Simulation summary

Formula; Symmetry; Theory; ΔH_mix relative to SnSi2O6 (C2) and SnTi2O6 (C2) [meV/atom]
SnTiSiO6; P1; PBE; -0.824